Computed values

1. a-SiO2 with a surface OH coverage of 4.1 per nm², reaction O-[C4H12NSi]* + MoO2Cl2 → O-MoOCl2(O[C4H12NSi])* at a full inhibitor layer of bis(dimethylamino)dimethylsilane (bound by SiMe2(NMe2)2 + H* → SiC4H12N* + C2H7N; 2.1 per nm²), 10 Pa gas pressure, 1.45 nm² cell: transition-state theory on optB88-vdW//r2SCAN+rVV10 (remark: not checked against measurements; one patch of a glass that a learned potential made; the slab has a lower form; with estimated vibrations) base-10 logarithm of the unimolecular rate constant from the adsorbed state in s⁻¹ at 400 °C -1.3